{"formula": "MgO", "case": "pair made of a Na substitutional on Mg and a Ti substitutional on Mg, charge 0, spin 1/2, about Cs symmetry, nucleus: Mg with 6 O at 2.08 to 2.13 Å, 2.98 Å from the atom with the most spin, mean of 2 alike", "xc": "PBEsol on HSE06 geometries", "remark": "the isotropic part lacks core polarization", "²⁵Mg isotropic hyperfine coupling constant [MHz]": -0.97, "anisotropic ²⁵Mg hyperfine coupling constant b (A∥ = a + 2b) [MHz]": -0.18}